DFT results

Calculations on Pd on Y's site in cubic Y2O3 (space group Ia-3) (on the 8a site with 6 O neighbours at a mean 2.28 Å) with DD-RSH-CAM (remark: this charge state isn't settled) yield a nearest-neighbour distance d_NN of Pd (neighbour: O), charge +3 of 1.95 Å, a Δr(Pd) from the lattice site, q = +3 of 0.28 Å, a nearest-neighbour distance d_NN of Pd (neighbour: O), charge +2 of 1.97 Å and a Δr(Pd) from the lattice site, q = +2 of 0.09 Å.
Calculations on Si-site Pd (Pd_Si) in low quartz (SiO₂) with DD-RSH-CAM yield a nearest-neighbour distance d_NN of Pd (neighbour: O), charge -2 of 2.03 Å, a Δr(Pd) from the lattice site, q = -2 of 0.59 Å, a nearest-neighbour distance d_NN of Pd (neighbour: O), charge -3 of 2.10 Å, a Δr(Pd) from the lattice site, q = -3 of 0.59 Å, a nearest-neighbour distance d_NN of Pd (neighbour: O), charge -4 of 2.04 Å and a Δr(Pd) from the lattice site, q = -4 of 0.93 Å.
Calculations on Pd on Sn's site in rutile SnO2 (space group P42/mnm) with r2SCAN yield a nearest-neighbour distance d_NN of Pd (neighbour: O), charge +1 of 1.98 Å, a Δr(Pd) from the lattice site, q = +1 of 0.00 Å, a nearest-neighbour distance d_NN of Pd (neighbour: O), charge 0 of 2.01 Å and a Δr(Pd) from the lattice site, q = 0 of 0.00 Å.
With DD-RSH-CAM, we obtain for the Pd interstitial (Pdᵢ) in MgO (space group #225) a nearest-neighbour distance d_NN of Pd (neighbour: O), charge +3 of 1.89 Å, a nearest-neighbour distance d_NN of Pd (neighbour: O), charge +2 of 1.89 Å, a nearest-neighbour distance d_NN of Pd (neighbour: O), charge +1 of 1.94 Å, a nearest-neighbour distance d_NN of Pd (neighbour: O), charge 0 of 1.96 Å and a nearest-neighbour distance d_NN of Pd (neighbour: O), charge -1 of 2.22 Å.